Calculated properties

Ga2O3 (amorphous), O atom (bonded to 3 Ga; 3.10 Å from the defect) at interstitial H (charge +1; as a hydroxyl; nearest metals Ga at 2.4 Å, Ga at 2.4 Å, Ga at 2.8 Å, Ga at 3.0 Å and Ga at 3.3 Å) by r2SCAN (remark: such values missed their lab check; a learned potential made the glass) → ¹⁷O quadrupolar coupling constant C_Q 5.49 MHz, electric field gradient asymmetry parameter 0.05
bixbyite In2O3 (Ia-3), Zn on In's site next to a vacancy of In, on the In site with 6 O neighbours at a mean 2.18 Å and the In site with 6 O neighbours at a mean 2.19 Å, net spin 3 μB at charge +1 and 2 μB at charge 0 by DD-r²SCAN (remark: the same atoms are lower as another defect; the spin is unsure; such values missed their lab check) → photon energy of vertical emission on electron capture at charge +1, if radiative 1.02 eV, vertical absorption energy for exciting an electron from the defect at charge 0 to the conduction band 3.19 eV
subsurface interstitial F under the Si/Ti-terminated C54-TiSi2(131) surface, axes a < b < c, 1.4 F atoms/nm², most stable site 2.15 to 4.3 Å deep by rev-vdW-DF2 (remark: metastable, as a structure with a displaced host atom lies lower) → vertical position of F above the clean surface's outermost atoms -2.63 angstrom, shortest F–Si distance 1.84 angstrom, shortest F–Ti distance 2.01 angstrom, net Bader charge of F -0.93 e
MoS2 monolayer missing one top S in every 16, etch step PF3(g) → F (on 2 Mo) + PF2 (near the surface, with no covalent bond to it) (PF3 breaking its P-F bond), 1.40 nm² surface cell by HSE06-D3(BJ)//r²SCAN+rVV10 (remark: its k-points omit Γ, so the gap may be too wide) → theoretical gap between the highest occupied and lowest unoccupied levels of the thin slab before reaction, including surface states 1.68 eV, energy of the highest occupied state of the initial slab, referenced to vacuum -6.28 eV, E_LUMO − E_vac of the slab before reaction -4.60 eV, theoretical E_gap (thin slab, incl. surface states, TS) 1.08 eV, theoretical bandgap of the thin slab with surface states in the adsorbed-product configuration 1.48 eV
Al7BN8 (Cm), B-site Ba, atomically ordered alloy by r2SCAN → no. of unpaired e⁻ (charge +2) 1, no. of unpaired e⁻ (charge +1) 0.0, no. of unpaired e⁻ (charge 0) 1, no. of unpaired e⁻ (charge -1) 0.0
amorphous Ga-Zn mixed oxide with a molar Ga-to-Zn ratio of 2:1, Zn atom (bonded to 4 O; 3.58 Å from the defect) at interstitial H (charge -1; as H on metal; nearest metals Zn at 1.6 Å, Ga at 1.9 Å, Ga at 2.9 Å, Ga at 2.9 Å and Ga at 3.0 Å) by HSE06 on r²SCAN geometries (remark: such values missed their lab check; a learned potential made the glass; usually not the lowest form at this charge) → zinc-67 quadrupolar coupling C_Q 32.8 MHz
cyclo[CH2CH2CH2CH2CH2] adsorbed on the mixed Mo/Si termination of tetragonal-phase MoSi2(110) by optB88-vdW//rev-vdW-DF2 (remark: the same calculation in rev-vdW-DF2 missed its lab check) → E_ad (negative = bound) -0.70 eV, formation energy ΔE_f with respect to gaseous CH4 and H2 2.78 eV
Ru (P63/mmc), ordered alloy with Ti on 1 of 16 Ru sites, neutral Ru15Ti cell of symmetry P-6m2, in tension along [0001], other stresses relaxed by r2SCAN (remark: run without spin, though a magnetic state lies lower at the highest stress) → transverse strain along [2-1-10] at 1% tensile strain -0.2 %, transverse strain along [2-1-10] at 2.5% tensile strain -0.6 %, transverse strain along [2-1-10] at 5% tensile strain -1.0 %, transverse strain along [2-1-10] at 7.5% tensile strain -1.5 %, transverse strain along [2-1-10] at 10% tensile strain -1.9 %, transverse strain along [2-1-10] at 12.5% tensile strain -2.3 %
(111) face of bare palladium, ordered monolayer of the amine C12H27N (R-NH2 → RNH2*, R = dodecyl) by rev-vdW-DF2 (remark: not checked against measurements; r2SCAN+rVV10's magnetism here may be an artefact; a small difference, which magnifies errors) → reaction energy per additional molecule as coverage goes from 3.81 to 4.36 nm⁻² (negative if favourable) -0.9 eV, reaction energy per additional molecule as coverage goes from 4.36 to 5.09 nm⁻² (negative if favourable) -1.0 eV
wurtzite ZnO (P63mc), Zn-site Re, charge +2, spin 3/2, about Cs symmetry, nucleus: Zn with 4 O at 1.90 to 2.15 Å, 3.02 Å from the atom with the most spin by HSE06 (remark: the isotropic part lacks core polarization) → ⁶⁷Zn Fermi contact parameter a 6.34 MHz, axial hyperfine parameter b(⁶⁷Zn) (where A∥ = a + 2b) 0.17 MHz
amorphous In-Zn mixed oxide with a molar In-to-Zn ratio of 5:1, In atom (bonded to 5 O; to 6 O without the defect; 3.75 Å from the defect) at an O vacancy holding two H (charge +2; as one H on metal and a hydroxyl; the missing O was bonded to 2 In and 1 Zn; nearest metals Zn at 1.9 Å, In at 2.3 Å, In at 2.5 Å, Zn at 2.7 Å and In at 3.4 Å) by HSE06 on r²SCAN geometries (remark: such values missed their lab check, which had only other elements; a learned potential made the glass) → ¹¹⁵In quadrupolar coupling constant C_Q 195 MHz
Cl loss from SiBrCl2* to give SiBrCl* and Cl* on the Si-terminated (210) facet of HfSi (axis convention b < c < a) by rev-vdW-DF2 (remark: not checked against measurements) → Δ_rE for separately adsorbed species -0.37 eV
alpha-Al2O3 (R-3c), complex of Al-site C and Al-site Mg, charge +3, spin 3/2, about C1 symmetry, nucleus: Mg with 6 O at 1.94 to 2.11 Å, part of the defect, 3.57 Å from the atom with the most spin by HSE06 (remark: the ground state is unsure; the isotropic part lacks core polarization) → ²⁵Mg principal hyperfine coupling constant of smallest magnitude 0.06 MHz, principal value of A(²⁵Mg) with the second-largest magnitude 0.07 MHz, principal value of A(²⁵Mg) with the greatest magnitude -0.08 MHz
TiCpCl3 adsorbed on Al-terminated Al3Ti(110) precovered with 17.9 Ti per nm², surface cell area 1.4 nm² by rev-vdW-DF2 (remark: the surface itself rearranges; the program warned about an electronic state; the layer rearranges into a lower form than its reference; an adsorbed state may be short-lived; it may split as it lands) → change in work function due to adsorption -0.07 eV, highest harmonic vibrational frequency of the adsorbate 3151 1/cm
reaction of H3PO4 with the titanium silicate model compound TiF3-OSi(OH)3 to break the Ti–O bond under aqueous conditions, 3 added explicit waters, c(etchant) = 1 mol/L, via initial addition of the new group to the metal by r²SCAN-D4/SMD//B3LYP-D4 (remark: this method missed its lab check; includes the metal's uptake of water; the metal may hold too few waters; forms with a further bridge, which can be much lower, were left out) → relative Gibbs energy of the pre-reactive complex (25 °C, separated reactants as zero) -41.5 kJ mol⁻¹, Gibbs energy of activation Δ‡G for TS1 measured from the isolated reactants (formation of the Ti-O bond, 25 °C) -18.3 kJ mol⁻¹, free energy of intermediate 1 (bond not yet cleaved, new ligand other than water bound to the metal) at 25 °C with respect to the separated reactants -58.3 kJ mol⁻¹, ΔG‡(TS2, H transfer) measured from the separated reactants at 25 °C -43.1 kJ mol⁻¹, Gibbs free energy of the second intermediate (bond intact, new non-water ligand on the metal) relative to the separated reactants at 25 °C -41.2 kJ mol⁻¹, Gibbs free energy of TS3 (Ti-O bond cleavage) relative to the separated reactants at 25 °C -7.3 kJ mol⁻¹
Ge(100)-(2×1) surface with every surface dimer terminated by one Cl per atom, etch step (*Ge)2(*GeCl)GeCl + Br(g) → (*Ge)2GeBrCl + *GeCl• (Br• breaking the Ge-Ge dimer bond), 1.28 nm² surface cell by r²SCAN+rVV10 (remark: not checked against measurements; without the halogen atom's spin-orbit coupling) → initial-state adsorption energy E_ads (negative values indicate binding) -0.34 eV, reaction energy from the separated reactants to the product -1.33 eV